Calculated properties

We ran HSE06 on a sheet of TlCrO2Cl2 (space group Pmm2) (2 layers) (remark: doubtful) and found that its ionization energy is 8.05 eV.

When the (010) surface of SSeZr (space group Pnma) (7.7 Å thin film) is calculated with r²SCAN, the ionization energy is 5.77 eV.

When the point defect Al(Ge) in Sc4Rh7Ge6 (scandium rhodium germanide) (space group Im-3m) (1 of 12 replaced) is calculated with HSE06, the density of states within about 0.4 eV of the Fermi level is 0.338 states/eV per atom.

We ran PET-OMat-S (machine-learned potential) on Ag2InGaTe4 (silver indium gallium telluride) (space group I-42m) (remark: without LO-TO splitting) and found that its highest zone-center phonon frequency is 192 cm-1.